PBE0-D3(BJ)//ωB97X-D3(BJ) gives the gas-phase dissociative ionization e⁻ + SnEt2Cl2 → SnEt2Cl⁺ + Cl + 2 e⁻ (remark: not checked against measurements) a thermodynamic energy threshold E_thr at 0 K of 10.74 eV. HSE predicts that the H_i–H_i complex in rutile TiO2 (P42/mnm) (charge +1, spin 1/2, about C1 symmetry, nucleus: O with 3 Ti at 1.89 to 2.04 Å, 2.04 Å from the atom with the most spin) (remark: this charge is never the stable one) has a smallest-magnitude principal value of the ¹⁷O hyperfine tensor of 0.82 MHz, an oxygen-17 hyperfine interaction tensor eigenvalue with the middle absolute value of 7.26 MHz, a largest-magnitude principal value of the ¹⁷O hyperfine tensor of 8.68 MHz and a core-polarization contribution to the ¹⁷O isotropic hyperfine coupling constant of -1.14 MHz.